First-principles data

CsKAgF5 [Pmmm], 1 + 1 superlattice / PBEsol / energy of formation: -1.98 eV/atom
Ti2MoCo [P4/mmm] / PBEsol / net moment: 0.08 μB/atom
W4TiHfN2 [P4mm, tetragonal], 1:1 superlattice / TM / density of states within about 0.4 eV of the Fermi level: 0.576 states/eV per atom
RuNb5SiGe [P-4m2, tetragonal], 2:2 superlattice / r2SCAN+D3(BJ)-ATM / density of states within about 0.4 eV of the Fermi level: 0.460 states/eV per atom
Ir2CoMo [P4/mmm, tetragonal] / MACE-MPA-0 (machine-learned potential) / elastic constant C44: 194.6 GPa / highest zone-centre vibration of the computed cell: 186.0 cm⁻¹ / Poisson's ratio (Hill average): 0.255 / longitudinal speed of sound in a polycrystal: 5.908 km/s / transverse speed of sound in a polycrystal: 3.390 km/s / elastic Debye temperature: 468.0 K
Sr4Ag4AsPBi2 [P3m1, trigonal], 2:2 superlattice / PBEsol / volume: 26.2 Å³/atom
BiInTe2 [R-3m, rhombohedral] / r2SCAN / energy of formation: -0.29 eV/atom
Ni3PdCo2 [P3m1, trigonal] / PET-OMat-S (machine-learned potential) / energy of formation: 0.07 eV/atom
HfZrNi2Au2Al2 [P-3m1], 2 + 2 superlattice / PET-OMat-S (machine-learned potential) / energy of formation: -0.60 eV/atom
PtRuFe [I4mm, tetragonal] / PET-OMat-S (machine-learned potential) (remark: not the ground state) / shear modulus (Hill average): 146.6 GPa / Young's modulus (Hill average): 357.7 GPa / elastic constant C11: 416.9 GPa / elastic constant C12: 34.72 GPa / elastic constant C13: 164.3 GPa / elastic constant C33: 372.7 GPa
SnV2Sb [Pmmm, orthorhombic], 1:1 superlattice / r2SCAN-L / density of states within about 0.4 eV of the Fermi level: 0.719 states/eV per atom
palladium silicide (Pd2Si) [Fm-3m, cubic] / AM05 / density of states within about 0.4 eV of the Fermi level: 0.475 states/eV per atom
SnAg2AsS4 [P1, triclinic] / PET-OMAD-S (machine-learned potential) / volume: 19.4 Å³/atom
Sn2Sb2O4ICl [Amm2, orthorhombic] / HSE06 / density: 5.695 g/cm³ / mean distance to the nearest neighbour: 2.394 Å / lattice constant a: 5.448 Å / lattice constant b: 5.582 Å / lattice constant c: 13.56 Å / mean distance from Sn to its 4 nearest neighbours: 2.434 Å
AuTi2 [I4/mmm, tetragonal] / RPA@r2SCAN / energy of formation: -0.36 eV/atom
InCu3 [Pmmn, orthorhombic] / HSE06 / volume: 14.3 Å³/atom
ZnFe4Ta [F-43m, cubic] / LDA / net moment: 0.81 μB/atom
B1 scandium nitride / PET-OMat-S (machine-learned potential) / longitudinal speed of sound in a polycrystal: 9.698 km/s / transverse speed of sound in a polycrystal: 5.993 km/s / elastic Debye temperature: 871.1 K; vs experiment: Debye temperature = 721 K
La2TeSO2 [C2/m], 4 + 4 superlattice / r2SCAN / mean electron mass: 0.38 m_e
AuCuSc4Hf2 [Pmmm, orthorhombic], 2:2 superlattice / BEEF-vdW / computed band gap: 0.00 eV
InSeH [Pm, monoclinic] / LDA (remark: doubtful: it relaxed to a cell whose proportions differ from the given one's by over 8%) / mean electron mass: 0.21 m_e
PdNiB [P4/mbm, tetragonal], 1:1 superlattice / r2SCAN / density: 9.520 g/cm³ / mean distance to the nearest neighbour: 2.116 Å / lattice constant a: 5.195 Å / lattice constant c: 4.548 Å / mean distance from Ni to its 15 nearest neighbours: 2.578 Å / mean distance from Pd to its 15 nearest neighbours: 2.630 Å
GaInZrTa [P4mm, tetragonal] / RPA@r2SCAN / energy of formation: -0.24 eV/atom
In2Ca2S5, sheet, bilayer, 0° twist, S over deeper-lying S / r2SCAN+rVV10 / ionization energy: 5.90 eV
Ni3Pd3Sn2 [P21/m], 2 + 2 superlattice / MACE-MPA-0 (machine-learned potential) / energy of formation: -0.30 eV/atom
KCuC2 [P4/mmm] / LDA (remark: doubtful: it includes the strain energy of another functional's geometry) / energy of formation: 0.54 eV/atom
RuAlTi [Pmmm, orthorhombic], 1:1 superlattice / MS-PBEl / density of states within about 0.4 eV of the Fermi level: 0.696 states/eV per atom
Ga3Pd2 [P-3m1, trigonal] / r2SCAN+rVV10 (remark: doubtful: it includes the strain energy of another functional's geometry) / energy of formation: -0.55 eV/atom
CuLiLa2Sr2S2Te4 [Amm2, orthorhombic], 1:1 superlattice / PBEsol / mean electron mass: 0.49 m_e
Pt2Fe4NbTa [P4/mmm, tetragonal], 1:1 superlattice / PET-OMat-S (machine-learned potential) / energy of formation: -0.29 eV/atom
CuZr2AsP [P3m1, trigonal], 4:4 superlattice / HSE06 (remark: doubtful: the average over energy may be far from the value at the Fermi level itself, and can even change the other way) / density of states within about 0.4 eV of the Fermi level: 0.374 states/eV per atom
Au2TaMg [P4/mmm, tetragonal] / TPSS / computed band gap: 0.00 eV